Simulation summary

r2SCAN+rVV10 gives one Br atom on free-standing monolayer h-BN with a single B vacancy whose 3 rim atoms are replaced by O (at the transition state for passing through) (remark: bonds of the sheet break open) a distance from the sheet's mid-plane of 0.16 Å, a Bader charge of Br of -0.57 e, a magnetic moment in the PAW sphere of Br of 0.00 μB, a shortest distance from the guest Br to the sheet's B of 1.87 Å, a largest displacement of an atom of the sheet of 2.94 Å and a deformation energy of the sheet of 7.56 eV.